First-principles data

formula, symmetry, method, remark, "energy of mixing ΔE_mix (reference states: InGaNAs and AlGaNAs, both in space group Pmc21) [meV atom⁻¹]"
AlInGa2N2As2, Pm, optB88-vdW, doubtful: it includes the strain energy of another functional's geometry, 27.97